When Nb₂SrBaO₆ (#225) (under an applied pressure of 10 GPa) is calculated with PET-OMat-S (machine-learned potential), the lowest optical phonon frequency at Γ (imaginary shown as negative) is 25.41 cm⁻¹.
When Ruddlesden-Popper Zn₂K₃F₇ (+2.4% (100) biaxial strain) is calculated with r²SCAN, the lowest optical phonon frequency at Γ (imaginary shown as negative) is 64.81 cm⁻¹, the mean high-frequency relative permittivity is 2.144 and the long-wavelength index of refraction (isotropic average) is 1.464.
When Al₂CuIrRu₂ (#22) is calculated with PET-OMAD-S (machine-learned potential), the lowest optical phonon frequency at Γ (imaginary shown as negative) is 53.43 cm⁻¹.
We ran BEEF-vdW on Ga₅PAsSb₃ (#160) and found that its lowest optical phonon frequency at Γ (imaginary shown as negative) is 27.47 cm⁻¹.